| Compound | Symmetry | Case | Functional | Remark | Result | expt. |
|---|---|---|---|---|---|---|
| Ge1 Sc2 Se2 Te2 | Imm2, no. 44 | - | DFT (LDA) | - | theoretical density 5.512 g cm⁻³; average nearest-neighbour interatomic distance 2.675 Å; cell parameter a 5.554 Å; b lattice parameter 5.649 Å; lattice parameter c 11.05 Å; avg. 1NN shell distance (Sc site) 2.762 Å | - |
| Ba2 O6 Pb1 Sn1 | Fm-3m, no. 225 | - | DFT-PBE | - | theoretical density 7.416 g cm⁻³; average nearest-neighbour interatomic distance 2.283 Å; cell parameter a 8.545 Å; average of the 6 shortest interatomic distances from the Pb site 2.186 Å | - |
| cubic Laves phase LaMg2 | - | - | DFT-r2SCAN | - | theoretical density 3.676 g cm⁻³; average nearest-neighbour interatomic distance 3.284 Å; cell parameter a 8.783 Å; average of the 6 shortest interatomic distances from the Mg site 3.105 Å | density = 3.677 g/cm³, a = 8.801 Å (Cu2Mg type) |
| K3PS2Se2 | Fmm2 | - | DFT-PBE | - | theoretical density 2.504 g cm⁻³; average nearest-neighbour interatomic distance 2.525 Å; cell parameter a 10.20 Å; b lattice parameter 11.94 Å; lattice parameter c 8.068 Å; avg. 1NN shell distance (K site) 3.588 Å | - |
| N6 Nb5 Ta1 | C2/m, no. 12 | - | DFT (LDA) | - | theoretical density 9.644 g cm⁻³; average nearest-neighbour interatomic distance 2.201 Å; cell parameter a 15.01 Å; b lattice parameter 2.890 Å; lattice parameter c 5.790 Å; angle between the a and c axes of the conventional cell 90.00 deg | - |
| B2 Ga1 Mn2 | Cmmm, no. 65 | - | DFT-PBEsol | - | theoretical density 7.473 g cm⁻³; average nearest-neighbour interatomic distance 1.996 Å; cell parameter a 2.891 Å; b lattice parameter 11.01 Å; lattice parameter c 2.808 Å; average of the 2 shortest interatomic distances from the Ga site 2.277 Å | - |
| ordered Mo0.5W0.5Se2 | P-6m2, no. 187 | - | PBE+D3(BJ) | - | theoretical density 8.352 g cm⁻³; average nearest-neighbour interatomic distance 2.530 Å; cell parameter a 3.276 Å; lattice parameter c 12.74 Å; average of the 6 shortest interatomic distances from the W site 2.534 Å | - |
| Al1 Co2 Ti1 | P4/mmm, no. 123 | - | DFT-PBEsol | - | theoretical density 6.685 g cm⁻³; average nearest-neighbour interatomic distance 2.494 Å; cell parameter a 2.922 Å; lattice parameter c 5.606 Å; average of the 12 shortest interatomic distances from the Ti site 2.615 Å | - |
| Hf1 O6 Pb2 Ti1 | Fm-3m, no. 225 | +2% biaxial strain in the (001) plane | DFT-r2SCAN | - | theoretical density 9.126 g cm⁻³; average nearest-neighbour interatomic distance 2.159 Å; shortest Ti nearest-neighbour distance 1.930 Å; maximum first-shell Ti–neighbour separation r_max 2.010 Å; (001) out-of-plane strain -1.284 % | - |
| Cu1 Pt1 | P-6m2, no. 187 | - | DFT-PBE | - | theoretical density 15.29 g cm⁻³; average nearest-neighbour interatomic distance 2.690 Å; cell parameter a 2.727 Å; lattice parameter c 4.363 Å; average of the 12 shortest interatomic distances from the Pt site 2.708 Å | Cu1 Pt1 (hongshiite, R-3m): density = 15.75 g/cm³ |
| C1 N5 Ta1 V5 | P3m1, no. 156 | - | DFT-r2SCAN | - | theoretical density 7.919 g cm⁻³; average nearest-neighbour interatomic distance 2.060 Å; cell parameter a 2.941 Å; lattice parameter c 14.49 Å; average of the 6 shortest interatomic distances from the V site 2.069 Å | - |
| Ge1 O2 Zn1 | P3m1, no. 156 | - | DFT-PBEsol | - | theoretical density 4.946 g cm⁻³; average nearest-neighbour interatomic distance 1.985 Å; cell parameter a 3.221 Å; lattice parameter c 19.06 Å; average of the 4 shortest interatomic distances from the Ge site 2.285 Å | - |
| Re1 S1 Se1 | P63mc, no. 186 | - | PBE+D3(BJ) | - | theoretical density 9.229 g cm⁻³; average nearest-neighbour interatomic distance 2.435 Å; cell parameter a 3.133 Å; lattice parameter c 12.59 Å; average of the 6 shortest interatomic distances from the Re site 2.470 Å | - |
| Cu1 Sc1 Se2 | I-42d, no. 122 | - | DFT-PBE | - | theoretical density 4.466 g cm⁻³; average nearest-neighbour interatomic distance 2.496 Å; cell parameter a 5.770 Å; lattice parameter c 11.90 Å; average of the 4 shortest interatomic distances from the Sc site 2.588 Å | Cu1 Sc1 Se2 (trigonal, P-3): density = 5.39 g/cm³ (X-ray) |
| Ca1 O6 Zn5 | P31m, no. 157 | - | DFT-PBE | - | theoretical density 4.863 g cm⁻³; average nearest-neighbour interatomic distance 2.015 Å; cell parameter a 5.841 Å; lattice parameter c 5.351 Å; average of the 4 shortest interatomic distances from the Ca site 2.253 Å | - |
| aluminum antimonide (AlSb) | P63/mmc, no. 194 | - | DFT-PBEsol | - | theoretical density 5.341 g cm⁻³; average nearest-neighbour interatomic distance 2.849 Å; cell parameter a 4.061 Å; lattice parameter c 6.474 Å; shortest interatomic distance involving Al 2.849 Å | AlSb (F-43m): density = 4.26 g/cm³ (300 K) |
| rock-salt SnSe | Fm-3m | - | DFT-r2SCAN | - | theoretical density 6.019 g cm⁻³; average nearest-neighbour interatomic distance 3.010 Å; cell parameter a 6.020 Å; average of the 6 shortest interatomic distances from the Sn site 3.010 Å | a = 6.02 Å (halite, 298 K); SnSe (orthorhombic, Pnma): density = 6.18 g/cm³ |
| Cd1 Hg1 Mg1 Se3 | P3m1, no. 156 | - | DFT-PBEsol | - | theoretical density 5.718 g cm⁻³; average nearest-neighbour interatomic distance 2.610 Å; cell parameter a 4.296 Å; lattice parameter c 10.44 Å; average of the 4 shortest interatomic distances from the Se site 2.624 Å | - |
| silver aluminum telluride (AgAlTe2) | R3m, no. 160 | - | rev-vdW-DF2 | - | theoretical density 6.422 g cm⁻³; average nearest-neighbour interatomic distance 2.788 Å; cell parameter a 4.243 Å; lattice parameter c 19.41 Å; average of the 6 shortest interatomic distances from the Al site 2.806 Å | - |
| ordered SnS1.25Se0.75 | Cm, no. 8 | Cm order with 50% unlike pairs | PBE+D3(BJ) | - | theoretical density 5.090 g cm⁻³; average nearest-neighbour interatomic distance 2.619 Å; cell parameter a 24.44 Å; b lattice parameter 3.735 Å; lattice parameter c 6.456 Å; angle between the a and c axes of the conventional cell 105.1 deg | - |
| Au1 Li3 | Fm-3m, no. 225 | - | DFT (LDA) | - | theoretical density 6.370 g cm⁻³; average nearest-neighbour interatomic distance 2.642 Å; cell parameter a 6.101 Å; average of the 8 shortest interatomic distances from the Au site 2.642 Å | a = 6.302 Å (Fe3Al type (D0_3)) |
| Ce1 Fe4 La1 | F-43m, no. 216 | - | DFT-PBEsol | doubtful | theoretical density 9.069 g cm⁻³; average nearest-neighbour interatomic distance 2.672 Å; cell parameter a 7.166 Å; average of the 6 shortest interatomic distances from the Fe site 2.534 Å | - |
| Cl3 K6 N1 | Fm-3m, no. 225 | - | DFT-PBEsol | - | theoretical density 1.674 g cm⁻³; average nearest-neighbour interatomic distance 2.911 Å; cell parameter a 11.21 Å; avg. 1NN shell distance (Cl site) 3.777 Å | - |
| Se4 Ta1 Ti1 | P-3m1, no. 164 | - | PBE+D3(BJ) | - | theoretical density 7.111 g cm⁻³; average nearest-neighbour interatomic distance 2.577 Å; cell parameter a 3.437 Å; lattice parameter c 24.86 Å; average of the 6 shortest interatomic distances from the Ti site 2.557 Å | - |
| ReO3-type tungsten trioxide | - | +2% uniaxial strain along [001] | DFT-PBEsol | - | theoretical density 6.851 g cm⁻³; average nearest-neighbour interatomic distance 1.912 Å; shortest W nearest-neighbour distance 1.902 Å; maximum first-shell W–neighbour separation r_max 1.942 Å; strain averaged over the two transverse directions -0.124 % | unstrained WO3 (P21/c): density = 7.16 g/cm³ |
| H12 N6 O4 Pd1 | C2/m, no. 12 | - | r2SCAN+rVV10 | doubtful: the cells may be in different spin or electronic states, so their differences needn't come from the stated change | theoretical density 2.250 g cm⁻³; average nearest-neighbour interatomic distance 1.119 Å; cell parameter a 10.30 Å; b lattice parameter 6.983 Å; lattice parameter c 5.941 Å; angle between the a and c axes of the conventional cell 112.9 deg | - |
| Ge1 S2 Se1 Sn2 Te3 | P3m1, no. 156 | - | PBE+D3(BJ) | - | theoretical density 6.200 g cm⁻³; average nearest-neighbour interatomic distance 2.777 Å; cell parameter a 3.966 Å; lattice parameter c 16.44 Å; average of the 6 shortest interatomic distances from the Ge site 2.728 Å | - |
| Mg3 S1 Se3 Zn1 | R3m, no. 160 | - | DFT-PBE | - | theoretical density 3.368 g cm⁻³; average nearest-neighbour interatomic distance 2.471 Å; cell parameter a 8.291 Å; lattice parameter c 10.12 Å; average of the 4 shortest interatomic distances from the Mg site 2.557 Å | - |
| Be1 Ca2 F6 | Immm, no. 71 | - | DFT-PBEsol | - | theoretical density 3.141 g cm⁻³; average nearest-neighbour interatomic distance 1.932 Å; cell parameter a 4.253 Å; b lattice parameter 5.172 Å; lattice parameter c 9.765 Å; average of the 8 shortest interatomic distances from the Be site 2.102 Å | - |
| Al1 Ge2 La2 Pt1 | Imm2, no. 44 | - | DFT-PBE | - | theoretical density 7.563 g cm⁻³; average nearest-neighbour interatomic distance 2.752 Å; cell parameter a 4.255 Å; b lattice parameter 4.367 Å; lattice parameter c 15.25 Å; average of the 3 shortest interatomic distances from the Ge site 2.516 Å | - |
| bcc Sn | Im-3m | - | rev-vdW-DF2 | - | theoretical density 7.246 g cm⁻³; average nearest-neighbour interatomic distance 3.282 Å; cell parameter a 3.789 Å; shortest interatomic distance involving Sn 3.282 Å | Sn (A5, I41/amd): density = 7.3 g/cm³ (298 K) |
| TaMoGeSi3 | Amm2 | - | DFT-PBEsol | - | theoretical density 8.436 g cm⁻³; average nearest-neighbour interatomic distance 2.651 Å; cell parameter a 4.603 Å; b lattice parameter 4.606 Å; lattice parameter c 8.054 Å; average of the 10 shortest interatomic distances from the Ta site 2.669 Å | - |